First-principles data

With GGA-PBEsol, we obtain for Ni₆PtMn (Fm-3m, cubic) an enthalpy of formation of -0.07 eV atom⁻¹.